1. inverse spinel zinc orthostannate in P4122, substitutional As on the Zn site (AsZn), on the 4a site with 6 O neighbours at a mean 2.13 Å: r2SCAN QTAIM charge of the As atom with the defect in the +3 charge state 2.81 e, QTAIM charge of the As atom with the defect in the +1 charge state 1.73 e